1. trigonal Ca2MgCu2 [P-3m1], point defect Vac_{Cu} (q = 0), supercell size: 30 atoms, reference: pure elements: PET-MAD-S 1.6 (machine-learned potential) E_form 0.28 eV
2. tetragonal YBiO4 [I41/amd]: MACE-MPA-0 (machine-learned potential) volume per atom 16.2 Å^3/atom
3. CaRuO3 [R-3c], (11-20) surface, 5.5 Å film: DFT (r2SCAN) (remark: doubtful: the cell isn't fully relaxed) surface formation energy 1.37 J/m^2
4. trigonal Co2Ni2Cu [P-3m1]: hybrid DFT (HSE06) net magnetization 1.19 μB per atom
5. orthorhombic MgSc5Ni6 [Immm]: DFT-PBEsol DOS near EF (about ±0.4 eV) 0.646 states/eV per atom
6. orthorhombic KAuSe [Cmcm], (010)-oriented surface, 12.2 Å thin film: DFT-PBEsol computed band gap 1.84 eV
7. hexagonal Co12Ni3Pd [P-6m2]: optPBE-vdW (remark: doubtful: it includes the strain energy of another functional's geometry) formation energy 0.04 eV/atom
8. tetragonal MgTaRh2 [I4/mmm], (100)-oriented surface, 8.4 Å thin film: HISS (remark: doubtful: it includes the strain energy of another functional's geometry) surface formation energy 2.28 J/m^2
9. rhombohedral LaOH [R-3m], (11-20)-oriented surface, 4.0 Å thin film: hybrid DFT (HSE06) computed Eg (direct) 4.401 eV
10. triclinic CuAg3Bi2O8 [P-1]: DFT-PBEsol formation energy -0.62 eV/atom
11. tetragonal BaLaAu4 [I-4m2], (100)-oriented surface, 4.2 Å thin film: hybrid DFT (HSE06) computed band gap 0.00 eV
12. hexagonal HfPdNiAl [P63mc]: hybrid DFT (HSE06) (remark: doubtful: it includes the strain energy of another functional's geometry) formation energy -0.79 eV/atom